Computed values

ScIrSbTe5 in C2/m
functional: r²SCAN+rVV10
density: 7.19 g/cm³
energy above competing phases: 77 meV/atom
cohesive energy: 3.95 eV/atom
states at Fermi level: 0.20 per eV per atom

calcium iron scandium nitride CaFe2ScN3 in Cm, no. 8
functional: DFT-r2SCAN
computed least direct gap: 0.75 eV